| formula | method | remark | gate dielectric density [g/cm^3] | optical dielectric constant of the insulator |
|---|---|---|---|---|
| amorphous Si0.6Ge0.4O2/GaN | DFT (r2SCAN) | a learned potential made the glass | 2.782 | 2.260 |
| amorphous Zr0.8Hf0.2O2 on monolayer MoTe2 | DFT (r2SCAN) | a learned potential made the glass; this method failed its lab check | 6.106 | 4.510 |